Computed values

Calculations on Be1 O14 Pb4 Si4 Zn1 [No. 81] with r²SCAN yield a static dielectric constant ε0 of 17.4.